CaCrRh2 (space group P4/mmm), at 12 GPa / PBEsol+DMFT / largest local d moment surviving at long times in the paramagnet: 2.004 Bohr magnetons / max. instantaneous d moment: 2.724 Bohr magnetons
V6C3B (space group No. 146), in the unit cell of V6C3N / PBEsol+DMFT / largest local d moment surviving at long times in the paramagnet: 0.127 Bohr magnetons / max. instantaneous d moment: 1.788 Bohr magnetons / mass enhancement factor: 1.239